First-principles data

[LDA] Ca6AlPbO2 (Fm-3m): bulk elastic modulus = 58 GPa
[PBEsol] HfTaMoRu (P4mm): bulk elastic modulus = 223 GPa
[PBEsol] Pt3Au2 (P-3m1): bulk elastic modulus = 238 GPa
[EAM (force field)] Zr2TiAu (P4/mmm): bulk elastic modulus = 117 GPa
[PET-OMAD-S (machine-learned potential)] TiIrBi (F-43m): bulk elastic modulus = 125 GPa
[PBEsol] B19 VPt: bulk elastic modulus = 268 GPa
[LDA] Ca4AsS2Cl (I4/mmm): bulk elastic modulus = 56 GPa
[AFQMC] zinc-blende gallium(III) antimonide (F-43m): bulk elastic modulus = 71 GPa [lab value: bulk modulus 56.5 GPa]